r²SCAN ΔSCF on r²SCAN+rVV10 geometries predicts that a C atom (bonded to 3 H and C) of intact adsorbed Si(nPr)(OMe)3 on clean TiN(100) slab (coverage 0.56 per nm²) (remark: not checked against measurements) has an initial-state part of the C 1s shift (relative to C bonded to 3 H and C in gaseous Si(nPr)(OMe)3, after adding the adsorbate-free surface's work function) of 0.28 eV.
RPBE on rescaled rev-vdW-DF2 geometries gives Ga substituting for one Ru atom in the first layer of the Ru(10-11) surface (remark: the same calculation in rev-vdW-DF2 missed its lab check on pure metals) a substitution energy of Ga for Ru (Ga referenced to gas-phase GaH3 minus 3/2 H2, Ru to solid Ru) of -2.67 eV and an energy of segregation from the corresponding site 4.4 Å deep to this site (negative if favorable) of -1.47 eV.
TASK predicts that an As dangling bond (backed by three Ga) with added OH near the interface of HfO2 on GaAs(110) (1.1 Å into the GaAs from interface 2, the lower (110) face of GaAs against HfO2) (remark: one site in one model; a lower structure may be missing; the passivant doesn't stay bonded at the defect; the defect moves or rebonds away from this site; its depth differs with its charge; the same calculation in HSE06 missed its lab check) has a thermodynamic charge transition level ε(-1/-2) referenced to the GaAs valence band maximum of 0.22 eV.
r²SCAN gives C_N near the Al2O3/GaN(0001) interface (1.5 Å into the GaN from interface 1, the Ga face, (0001), of GaN against Al2O3) (remark: one site in one model; shallow levels aren't counted; includes a wider rearrangement of the stack; its depth differs with its charge) a stable defect charge at EF − EV = 0, with EV that of GaN of 3 e and a stable charge state for the Fermi level at the GaN conduction band minimum of -1 e.
rev-vdW-DF2 gives the decomposition of surface-bound CH3CH2I to surface-bound CH2CH2I and H on Ir(111) with 4.8 coadsorbed I atoms per nm² (1.03 nm² cell) (remark: this method missed its lab check on clean surfaces' barriers; the layer rearranges into a higher form than its reference, and a lower one may exist) an intrinsic activation energy of the surface step, from the adsorbed reactant of 0.95 eV, a reverse Ea relative to isolated adsorbed products of 0.92 eV, a transition-state energy relative to the gas-phase reactant of 0.36 eV and a change in transition-state energy from the clean surface, with both energies relative to the gas of 1.32 eV.
r²SCAN+rVV10 gives the band of the O-H stretch of hydrogen-bonded OH bonded to two Hf (the lower in wavenumber of 2 such; one mode per cell) at the reacting site after the step O-H* + O-HfCl3* → (O)2HfCl2* + HCl (earlier: HfCl4 binds at O-H and loses Cl as HCl) on amorphous HfO2 surface model (OH coverage = 6.7 nm⁻²) (1.2 nm² cell) (remark: such values missed their lab check in r2SCAN+rVV10; one small patch, and a learned potential made the glass; the product may have lower forms; rough for a hydrogen-bonded group) an anharmonicity-corrected wavenumber (Morse model) of 3341 cm⁻¹.
r²SCAN with semicore states predicts that an O atom (bonded to 3 In and 1 Ga at 1.98 to 2.37 Å) in indium gallium oxide (amorphous, 1 In per 2 Ga) (defect-free, quenched sample 7) (remark: such values missed their lab check; a learned potential made the glass) has an electric quadrupole coupling constant C_Q of the O-17 nucleus of 3.21 MHz.
rev-vdW-DF2 gives the band of the symmetric C-H stretch of CH3 bonded to Si (3 modes per cell) at the reacting site before the step O-SiMe3* + AlMe2(OiPr) → O-AlMe(OiPr)* + SiMe4 (earlier: SiMe3(NMe2) binds at O-H and loses NMe2 as HNMe2) on α-cristobalite SiO2(101) slab bearing 4.9 single silanols (≡Si-OH) per square nanometer of surface (1.6 nm² cell) (remark: such values missed their lab check in r2SCAN+rVV10) an intensity-weighted centroid of the harmonic frequencies of 2931 cm⁻¹.
r²SCAN predicts that an In atom (with a share of the trapped electrons; neighbours O at 2.20, 2.26, 2.28 and 2.36 Å; nearest metal In at 2.95 Å; 1.86 Å from the defect) at an O vacancy holding one H (charge -1; as H on metal; the missing O was bonded to 1 In, 1 Ga and 1 Zn; nearest metals In at 1.9 Å, Ga at 2.0 Å, Zn at 2.4 Å, In at 2.5 Å and Ga at 3.0 Å) in amorphous In-Ga-Zn oxide (In:Ga:Zn = 3:2:1) (remark: not checked against measurements; a learned potential made the glass; it may ionize in a larger cell; metals trap two of the electrons, and in HSE06 such forms are almost never as stable as charge +1; includes a lasting rearrangement of the glass; without the cell's charged background, about 0.2 eV higher per unit of positive charge; with the core hole its sign may differ) has an initial-state indium 1s core-electron binding energy minus its mean value in the film without defects of 0.21 eV and an initial-state contribution to the In 1s binding energy shift, referenced to the same atom with no defect present of -0.05 eV.
r²SCAN-D4/SMD//B3LYP-D4 gives the aqueous oxidation of the Si-Ge bond of Si(OH)3-Ge(GeH3)3 (a cluster model of SiGe) by HO2⁻ (3 further explicit waters, etchant at 1 mol/L, multistep oxidation) (remark: this method missed its lab check; a structure keeps a stray imaginary mode; ωB97M-V's barriers for Ge and SiGe are far above those from measured etch rates) a Gibbs energy of activation at 25 °C taken as the largest increase from the reactants or any preceding minimum of 36.5 kJ mol⁻¹ and a log10(k_Eyring/s⁻¹) per bond at 25 °C with 1 mol/L etchant of 6.4.
PBEsol ΔSCF on r²SCAN+rVV10 geometries predicts that a Si atom (in Cl3Si; bonded to 3 Cl, and to O of the surface) of the adsorbed product of the step Si2Cl6 → SiCl3* + SiCl3* (SiCl3 = trichlorosilyl) on clean MgO(100) slab (coverage 0.71 per nm²) (remark: not checked against measurements; the product may have lower forms) has a BE(Si 2p3/2) − BE(Si 2p3/2, Si bonded to 3 Cl and Si in Si2Cl6 gas) of -1.06 eV.
DFT-LDA predicts that perovskite-type KTaO3 in which niobium replaces 1 of the tantalum atoms in 8 formula units (stress-free, space group Pm-3m, pseudocubic axes a ≤ b ≤ c) (remark: the same calculation in r2SCAN+rVV10 missed its lab check; functionals disagree on whether it's polar; the soft mode is very sensitive to the pseudopotentials) has a wavenumber of the soft transverse optical phonon polarised along a of 41 cm⁻¹, a b-axis soft-mode frequency of 41 cm⁻¹, a soft-mode frequency (E ∥ c) of 41 cm⁻¹, a relative contribution of the soft mode to the lattice dielectric constant along a of 0.59, a fractional soft-mode contribution to ε_ion along b of 0.59 and a soft-mode fraction of the ionic dielectric tensor component ε_ion,cc of 0.59.
RPBE//rev-vdW-DF2 gives the reaction 29 NiSi(s) + Ni(EtCp)2(g) → 15 Ni2Si(s) + 14 SiC(s) + 9 H2(g) (remark: this method missed its lab check, putting depositions too far uphill) a ΔEel for the reaction of -0.19 eV, a reaction free energy at 200 °C with each gas at 1 bar of -5.87 eV, a reaction free energy at 300 °C with each gas at 1 bar of -6.67 eV and a reaction free energy at 400 °C with each gas at 1 bar of -7.44 eV.
r²SCAN on HSE06 geometries predicts that a lithium dopant on a gallium site neighboring a beryllium dopant on a gallium site (LiGa–BeGa) in β-Ga2O3 (charge 0, spin 1/2, on the Ga site with 4 O at a mean 1.84 Å and the Ga site with 4 O at a mean 1.84 Å, about C1 symmetry, nucleus: Ga with 4 O at 1.82 to 1.87 Å, 1.87 Å from the atom with the most spin) has an e²qQ/h for ⁶⁹Ga of -19.5 MHz and a N↑ − N↓ in the atom's Voronoi cell of -0.004 electrons.
HSE06 on r²SCAN geometries gives an O atom (bonded to 1 Ga and 3 Zn; 3.44 Å from the defect) at interstitial H (charge +1; as a hydroxyl; nearest metals Ga at 2.3 Å, Zn at 2.6 Å, Zn at 2.6 Å, Ga at 3.1 Å and Zn at 3.1 Å) in gallium zinc oxide (amorphous, 2 Ga per 1 Zn) (remark: such values missed their lab check; a learned potential made the glass) an electric quadrupole coupling constant C_Q of the O-17 nucleus of 3.68 MHz.
rev-vdW-DF2//r²SCAN+rVV10 gives the reaction O(surface) + 1/2 S2(g) → S(surface) + 1/2 O2(g) on clean monoclinic WO3(001) surface after O-to-S exchange at 0.9 sites per nm² (1.08 nm² cell) (remark: not checked against measurements) a mean ΔE_rxn from zero up to this coverage of 1.74 eV.
r²SCAN+rVV10 gives a 2-atom Nb cluster on the hydroxylated α-Al2O3(0001) surface (bridging OH density 15.3 nm⁻²) (lowest form found, unreacted with the surface) (remark: this method missed its lab check; may include a change of the surface itself; rests on an intact structure that is metastable against reacting with the surface) an average adatom–adatom binding energy per atom of the cluster, isolated-adatom reference (positive = attractive) of 1.35 eV, a dissociation energy for loss of one atom as an isolated adatom of 2.69 eV, a ΔE per atom relative to bulk metal of 3.95 eV and a binding energy per atom relative to free atoms (positive = bound) of 2.81 eV.
harmonic transition-state theory on rev-vdW-DF2 predicts that the reaction Mo(CH2CHCH2)Cp(CO)2* → Mo(cyclo[CCHCHCHCH])(CH2CHCH2)(CO)2* + H* on Mo(321) (remark: this method missed its lab check on barriers; an adsorbate's ring lies on the surface, and has nearly left its metal) has a log10 of the rate constant of the forward reaction in s⁻¹ at 200 °C of 4.8, a log10 of the rate constant of the forward reaction in s⁻¹ at 300 °C of 6.3, a log10 of the rate constant of the forward reaction in s⁻¹ at 400 °C of 7.3 and a log10 of the site-normalized backward rate constant in s⁻¹ at unit coverages, 300 °C of -3.4.
r²SCAN predicts that Al3Sc (space group Pm-3m, cubic) (L12 structure, under a constant hydrostatic pressure of 8 GPa, in tension along [100], other stresses relaxed, stress and strain counted from the hydrostatic state) (remark: past the first instability in r2SCAN) has a lateral strain ε_lat normal to the plane containing the load axis and [010] at 32.5% longitudinal tensile strain of -4.4 %, a lateral strain ε_lat normal to the plane containing the load axis and [010] at 35% longitudinal tensile strain of -4.8 %, a lateral strain ε_lat normal to the plane containing the load axis and [010] at 37.5% longitudinal tensile strain of -5.0 %, a lateral strain ε_lat normal to the plane containing the load axis and [010] at 40% longitudinal tensile strain of -5.2 %, a lateral strain ε_lat normal to the plane containing the load axis and [010] at 42.5% longitudinal tensile strain of -5.4 % and a lateral strain ε_lat normal to the plane containing the load axis and [010] at 45% longitudinal tensile strain of -5.5 %.
B3LYP-D4/C-PCM with no outer waters predicts that [TiO(C3H3O4)(H2O)3]⁺ in aqueous solution (distorted octahedral, singlet, ligand bound by 2 carboxyl O, protonated at carboxyl O; ligand, in any protonation state: malonate) has a Ti–O(carboxy) bond length, shortest of 1.947 Å, a d_max(Ti–O_carboxyl) of 2.365 Å, a bond distance between titanium and the oxo oxygen of 1.627 Å, a shortest Ti–Ow bond distance of 2.095 Å and a longest Ti–OH2 bond length of 2.107 Å.
RPBE//rev-vdW-DF2 predicts that the reaction Rh(acac)(cod)* → Rh(cyclo[CH2CH2CHCHCH2CHCHCH])(acac)* + H* on Rh(111) precovered with 7.6 O per nm² (1.57 nm² cell, acac: acetylacetonate, cod: 1,5-cyclooctadiene) (remark: the layer rearranges into a higher form than its reference, and a lower one may exist; the layer has a lower arrangement that the search missed; the search may have missed a lower arrangement of the layer; the reactant is unbound in this method, so this means little) has an intrinsic activation energy of the surface step, from the adsorbed reactant of 2.42 eV.
r²SCAN on HSE06 geometries predicts that Zn on Si's site next to interstitial Li in diamond cubic Si (space group Fd-3m) (charge 0, spin 1/2, about C1 symmetry, nucleus: Li with 1 Zn at 2.38 Å and 9 Si at 2.49 to 2.84 Å, part of the defect, 2.68 Å from the atom with the most spin) (remark: probably depends on the cell's size) has an isotropic hyperfine constant a(⁷Li) of -2.50 MHz, an axial component b of the ⁷Li hyperfine tensor (A∥ = A_iso + 2b) of -0.39 MHz, a quadrupole coupling constant χ(⁷Li) of 0.06 MHz and a N↑ − N↓ in the atom's Voronoi cell of 0.010 electrons.
TASK on r²SCAN geometries predicts that Zn2SnO4 (P4122), with 6.25% of O replaced by F (3.1 × 10^21 cm^-3) (periodic array of neutral dopants, site beside 3 Zn and 1 Sn, at the undoped r2SCAN lattice, site symmetry 1, no spin-orbit coupling) (remark: the same calculation in HSE06 missed its lab check; another form is close in energy, and other methods may prefer it) has an electron optical mass of 0.646 m0 and a bare plasma energy of 2.57 eV.
r²SCAN predicts that the Cl_O defect in a-In-Ga-Zn-O with a cation ratio of In:Ga:Zn = 1:3:6 (at an O site originally bonded to Ga at 1.82 Å, Ga at 1.83 Å, Zn at 1.98 Å) (remark: a learned potential made the glass; not checked against measurements; one site in one model; includes a lasting rearrangement of the glass) has an incorporation energy of ½Cl2 into the O vacancy (initial charge 0, final charge +1, Fermi energy at the CBM, negative if exothermic) of -1.36 eV and an incorporation energy of ½Cl2 into the O vacancy (initial charge +2, final charge +1, Fermi energy at the CBM, negative if exothermic) of -2.17 eV.
r²SCAN+rVV10//rev-vdW-DF2 gives Ta(CH3O)4(NH3)(ads) → Ta(CH3O)4(NH2)(ads) + H(ads) on ε-TaN(10-11) (N termination) (remark: this method puts whole depositions too far uphill; a bond is so stretched that an adsorbate may be little more than its pieces) a ΔEr (each adsorbed species calculated separately) of -0.94 eV.
one-shot HSE06 on r²SCAN+rVV10 orbitals and geometries predicts that a free-standing (111) film of 8 cation layers cut from non-polar orthorhombic (Pbcn) Hf0.5Zr0.5O2 (indexed on a 4.9 × 5.7 × 5.2 Å cell, Hf and Zr in alternate planes, bare) (remark: not checked against measurements) has a parent bulk phase energy with the monoclinic (P21/c) bulk set to zero of 82.2 meV per cation.
transition-state theory on rev-vdW-DF2//r²SCAN+rVV10 predicts that the reaction OH* + NH3 → NH2* + H2O (surface group's replacement) on hydroxylated rutile SnO2(110), with 4.7 terminal OH and 4.7 bridging OH per nm² (1.29 nm² cell) (remark: not checked against measurements; sensitive to the slab's thickness) has a base-10 logarithm of the per-site rate (s⁻¹, per free site) of barrier crossing from the gas at 1 Torr and 100 °C of -20.1, a base-10 logarithm of the per-site rate (s⁻¹, per free site) of barrier crossing from the gas at 1 Torr and 200 °C of -15.5, a base-10 logarithm of the per-site rate (s⁻¹, per free site) of barrier crossing from the gas at 1 Torr and 300 °C of -12.4, a base-10 logarithm of the per-site rate (s⁻¹, per free site) of barrier crossing from the gas at 1 Torr and 400 °C of -10.3, a common logarithm of the rate constant in s⁻¹ for the adsorbed reactant to cross the barrier at 100 °C of -16.5 and a common logarithm of the rate constant in s⁻¹ for the adsorbed reactant to cross the barrier at 200 °C of -10.5.
DD-r²SCAN gives Li on Zn's site next to Sn on Ga's site in InGaZnO4 (space group P2/m) (with its cations ordered, net spin 1 μB at charge +1 and 0 μB at charge 0) a (0/+) donor level above the valence band of 0.86 eV and a donor ionization energy (0/+) of 3.23 eV.
HSE06 + transition-state theory with a kT/h prefactor gives a Si dangling bond (backed by two Si and one Ge, a centre of the Pb family) near the interface of SiO2 layer on Si0.75Ge0.25(001) strained to match silicon in-plane (0.9 Å into the Si0.75Ge0.25 from interface 1, total charge +1, reaction: Si-H → H in one of that atom's back bonds) (remark: one path at one site in one model; a carrier stays in the bands, so the reacting atoms have another charge; this method missed its lab check) a lg(kf/s⁻¹), ZPE-corrected, at 125 °C of -8.5 and a lg(kf/s⁻¹), ZPE-corrected, at 400 °C of 0.5.
RPBE at r²SCAN's lattice gives a hydrogen interstitial neighboring a lanthanum dopant on a zirconium site (H_i–La_Zr) in zircon-type ZrSiO4 (charge 0, C1 symmetry, local vibrational mode: the 3rd highest of 4, mostly of atoms other than the defect's H, in a phonon gap) (remark: its lab check passed, but had no case like this) an ω_harm (96-site cell, 1 k-point) of 788 cm⁻¹.
HSE gives an O vacancy near the interface of orthorhombic HfO2(100) on amorphous SiO2 (4.6 Å into the amorphous SiO2 from interface 2, at a site bonded to 2 Si) (remark: one site in one model; not converged with the cell's size; this method missed its lab check) an effective U for charge state +1 of -2.91 eV.
r²SCAN predicts that an added Sc atom in a-SiN:H (H content 20 at.%) (charge +2, mean over cells' lowest sites) (remark: the glass is a bond-switching model; the guest binds to a flaw of the glass in some cells) has a Bader partial charge of scandium of 1.72 e and a total spin magnetic moment of 1 Bohr magnetons.